Simulation summary

* Ag2Ti2P2S11 (Pnma), (101) surface, ending in 2 S over AgS, from the bulk band edges: HSE06 VBM depth below vacuum 6.3 eV